zinc-blende ZnSe (space group F-43m), P on Se's site, charge -1, Td symmetry by PBEsol at r2SCAN's lattice => average P–Zn bond length (4 bonds of the defect P, 64-site supercell, single k-point) 2.288 Å